{"compound": "InP(110) surface carrying 10.9 adsorbed hydrogen atoms per nm², with no adsorbates beforehand", "system": "removal of one surface atom as InH2(g), cell area 1.47 nm²", "method": "r²SCAN+rVV10", "remark": "not checked against measurements; a rebuilt layer, which a real surface needn't reach; an upper bound", "minimum removal energy over the sites sampled, any ligands coming from the surface [eV]": 3.95}
{"compound": "alpha-aluminum(III) oxide", "space_group": "R-3c, rhombohedral", "system": "iron incorporated on the aluminum sublattice (FeAl), charge state +2, 3 unpaired electrons", "method": "HSE06", "Fe self-force constant along the softest principal axis [eV/Å²]": 33.4, "Fe self-force constant in the principal direction of intermediate stiffness [eV/Å²]": 35.3, "on-site spring constant k_max of iron in the direction of greatest stiffness [eV/Å²]": 35.3}
{"compound": "a-InGaZnO4 (cooling rate 270 K/ps)", "system": "Zn atom (neighbours O at 1.85, 1.93, 2.06 and 2.16 Å; nearest metal In at 2.98 Å; 2.73 Å from the defect) at interstitial H (charge +1; as a hydroxyl; nearest metals Zn at 2.6 Å, Zn at 2.6 Å, Zn at 2.7 Å, In at 2.9 Å and Ga at 3.1 Å)", "method": "LAK ΔSCF on r²SCAN geometries", "remark": "not checked against measurements; a learned potential made the glass; without the cell's charged background, about 0.2 eV higher per unit of positive charge", "Zn 2p core-level shift (CLS) from the mean Zn binding energy in the pristine film [eV]": 0.23}
{"compound": "baddeleyite (zirconium(IV) oxide)", "system": "vacancy on the oxygen sublattice (VO), charge -1, spin 1/2, on the O site with 4 Zr at a mean 2.21 Å, about C1 symmetry, nucleus: Zr with 6 O at 2.10 to 2.29 Å, with the most spin", "method": "r²SCAN on HSE06 geometries", "remark": "hardly checked against measurements for such a metal; the orbital term is left out, and may be large; the isotropic part lacks core polarization; in a test radical the isotropic part was over 25% off the all-electron value", "Zr-91 spin-dipolar hyperfine constant A_dip (A∥ = A_iso + 2A_dip) [MHz]": -7.61}
{"compound": "single Ni atom on freestanding 1H-MoTe2 monolayer with one Te vacancy in the top Te layer", "system": "as-landed position, atom supplied from below", "method": "r²SCAN+rVV10", "remark": "this method missed its lab check", "Δz from the sheet mid-plane (positive upward) [Å]": -0.63}
{"compound": "5-layer stack of WS2 in AbA BcB CbC AcA CaC stacking", "system": "registry given bottom first, anions in caps", "method": "rev-vdW-DF2", "remark": "not checked against measurements", "E_v vs. top-surface vacuum level [eV]": -5.322, "E_C − E_vac,top [eV]": -4.260}
{"compound": "a-InGaO (In:Ga = 1:1)", "system": "O atom (bonded to 1 In and 2 Ga; 2.84 Å from the defect) at interstitial H (charge -1; as H on metal; nearest metals In at 1.8 Å, Ga at 2.3 Å, Ga at 2.9 Å, In at 3.0 Å and Ga at 3.2 Å)", "method": "r2SCAN", "remark": "such values missed their lab check; a learned potential made the glass; usually not the lowest form at this charge", "NQCC C_Q for ¹⁷O [MHz]": 5.14, "quadrupole asymmetry parameter η": 0.31}
{"compound": "fluorine-passivated Ge(100)-2×1 surface with one fluorine atom on each dimer atom", "system": "etch step (*Ge)GeF3 + HF(g) → *GeH + GeF4(g) (HF breaking the last Ge-Ge back bond; once the site has reacted with 2 F2), in-plane cell area of 1.28 nm²", "method": "transition-state theory on rev-vdW-DF2//r²SCAN+rVV10", "remark": "r2SCAN+rVV10 missed its lab check on barriers; a higher saddle may lie on the way", "log10 reaction rate (s⁻¹ per free site, from gas, 1 Torr, 25 °C)": -19.5, "log10 reaction rate (s⁻¹ per free site, from gas, 1 Torr, 250 °C)": -10.0, "log10 reaction rate (s⁻¹ per free site, from gas, 1 Torr, 600 °C)": -4.7, "log₁₀[k(25 °C)/s⁻¹] for reaction from the adsorbed complex": -18.2, "log₁₀[k(250 °C)/s⁻¹] for reaction from the adsorbed complex": -4.9, "log₁₀[k(600 °C)/s⁻¹] for reaction from the adsorbed complex": 2.1}